DFT results

crystal	system	method	remark	initial-state In 1s binding energy relative to the average for indium in the defect-free film [eV]	change in the atom's initial-state In 1s binding energy on introducing the defect [eV]
amorphous 3:2:1 indium-gallium-zinc oxide	In atom (bonded to 6 O; 3.84 Å from the defect) at an O vacancy holding one H (charge +1; as H on metal; the missing O was bonded to 1 In and 2 Ga; nearest metals Ga at 1.7 Å, Ga at 2.1 Å, In at 2.5 Å, Ga at 3.0 Å and Zn at 3.6 Å)	r²SCAN	not checked against measurements; a learned potential made the glass; without the cell's charged background, about 0.2 eV higher per unit of positive charge; with the core hole its sign may differ	-0.24	-0.14